At the ωB97M-V/SMD//B3LYP-D4 level, Si–H bond scission by F⁻(aq) in the silicon model cluster SiH(SiH<sub>3</sub>)<sub>2</sub>–H (2 extra explicit H2O, [etchant] = 1 M, associative pathway) (remark: this method missed its lab check) shows a ΔG‡(25 °C, largest rise from reactants or any earlier minimum) of 109.7 kJ/mol, a log10 k (Eyring, per bond, k in s⁻¹, 25 °C, 1 M etchant) of -6.4 and a log10 of the bimolecular Eyring rate constant per bond (L mol⁻¹ s⁻¹, 25 °C, dilute limit) of -6.4.

At the HSE level, Ru_Mo with an adjacent S vacancy in freestanding single-layer 2H-MoS<sub>2</sub> (remark: a hybrid suits the metal reservoir poorly; a lower bound, as the guest's own compounds aren't counted; not checked against measurements) shows a formation energy of the neutral defect (Mo-rich, Ru from hcp Ru) of 2.58 eV and a formation energy of the neutral defect (S-rich, Ru from hcp Ru) of 1.12 eV.

According to DD-RSH-CAM, the K<sub>Al</sub> defect in sapphire (Al<sub>2</sub>O<sub>3</sub>) has a most positive thermodynamically stable charge state of 3 e and a lowest stable net charge of -2 e.

At the PBE0-D4//rev-vdW-DF2 level, SbBr<sub>3</sub> (solid) (molecular crystal, space group Pnma) (remark: the same calculation in rev-vdW-DF2 missed its lab check on differences between like compounds; melting and decomposition are ignored; the crystal's bond lengths may be wrong, to judge by measurements) shows a decadic logarithm of the saturation pressure p<sub>sat</sub> in Pa at 25 °C of 0.0, a decadic logarithm of the saturation pressure p<sub>sat</sub> in Pa at 75 °C of 2.0, a decadic logarithm of the saturation pressure p<sub>sat</sub> in Pa at 125 °C of 3.5 and a sublimation temperature T<sub>sub</sub> at a vapour pressure of 1 mmHg of 351 K.

At the PBEsol + Boltzmann transport with a constant mean free path level, Y<sub>5</sub>Ge<sub>3</sub>C (P6<sub>3</sub>/mcm, No. 193) (relaxed using the r2SCAN functional) (remark: the same calculation in r2SCAN missed its lab check; so anisotropic that a polycrystal's value can lie far from the mean) shows a low-field Hall coefficient R<sub>0</sub> for H ∥ a at T = 295 K of 9.92 ×10⁻¹⁰ m³/C, a low-field ordinary Hall coefficient R<sub>H</sub> at 295 K for B ∥ c of -21.7 ×10⁻¹⁰ m³/C and an orientation-averaged normal Hall coefficient at 295 K (low field, negative for n-type conduction) of -0.630 ×10⁻¹⁰ m³/C.

At the HSE06-D3(BJ)//r2SCAN+rVV10 level, the etch step *Mg + *OH + HCl(g) → *Mg-Cl + H2O(g) (HCl turning OH into H2O) on hydroxylated MgO(111), with 13.1 bridging OH per nm² (0.91 nm² cell) (remark: the saddle covers only a later part of the step; the saddle may be that of another motion) shows a calculated transition-state bandgap of the thin slab with surface states of 3.49 eV.

According to RPBE on rescaled r2SCAN geometries, a free-standing 0.75 nm diameter [100] nanowire of Mo (Im-3m) (9 atoms per repeat) (remark: not checked against measurements) has an excess energy with respect to bulk at 0 K of 1.443 eV/atom and an energy relative to bulk, normalised to the nominal surface area (T = 0 K) of 2.75 J/m².

According to ωB97M-V//r2SCAN+rVV10, dichlorobis(cyclopentadienyl)hafnium adsorbed on a full inhibitor layer of acetic acid (bound by AcOH + OH* → C2H3O2* + H2O; 6.7 per nm²), less one molecule per cell, on a-HfO<sub>2</sub> slab with 6.7 surface OH per nm² (in-plane cell area 1.19 nm²) (remark: not checked against measurements; a better pose may have been missed; one patch of a glass that a learned potential made) has a molecular E<sub>ads</sub>, negative for exothermic adsorption of -0.88 eV.